Formula; Symmetry; Case; Method; Remark; Result
CaSn2Bi; No. 123; -; PBEsol; -; energy of formation -0.45 eV/atom
B2NP; No. 122; -; PBEsol; -; "lowest optical phonon at the zone centre (negative if imaginary) 391.3 cm⁻¹; mean electronic relative permittivity 7.851; mean lattice thermal conductivity at 300 K 209.0 W/(m K); lattice thermal conductivity across the c axis at 300 K 216.8 W/(m K); lattice thermal conductivity along the c axis at 300 K 193.4 W/(m K); mean lattice thermal conductivity at 300 K with a single isotope of each element 224.6 W/(m K)"
Ti2MoZn; No. 225; -; rev-vdW-DF2; -; calculated band gap 0.00 eV
Ba4SiGeS4Se4; No. 6; ε_[010] = -1.5%, uniaxial; r2SCAN+D3(BJ)-ATM; -; calculated band gap 2.56 eV
SrAu2AgAl2; No. 164; -; SevenNet-l3i5 (machine-learned potential); -; volume 21.6 Å³/atom
SrAl5; F-43m; on the lattice of SrMg5; WC; doubtful; density of states within about 0.2 eV of the Fermi level 0.600 states/eV per atom
HfNb2Mo3; No. 123; -; r2SCAN; -; resistivity times mean free path, ρλ (along c) 8.974 10⁻¹⁶ Ω m²
AgAuSn2; No. 123; -; HSEsol; -; lowest optical phonon at the zone centre (negative if imaginary) 23.12 cm⁻¹
Eu4O4SeS; No. 12; -; PBEsol; -; volume 17.5 Å³/atom
Mg2NbIn; No. 123; -; PET-OMat-S (machine-learned potential); -; "shear modulus (Hill average) 58.43 GPa; Young's modulus (Hill average) 140.0 GPa; elastic constant C11 138.5 GPa; elastic constant C12 60.76 GPa; elastic constant C13 45.49 GPa; elastic constant C33 120.0 GPa"
CsClF6; No. 148; -; r2SCAN; -; volume 17.2 Å³/atom
ScZrTi2P2; No. 107; -; PBEsol; -; "density of states within about 0.2 eV of the Fermi level 0.729 states/eV per atom; shear modulus (Hill average) 86.63 GPa; Young's modulus (Hill average) 216.2 GPa; elastic constant C11 217.1 GPa; elastic constant C12 124.5 GPa; elastic constant C13 76.17 GPa"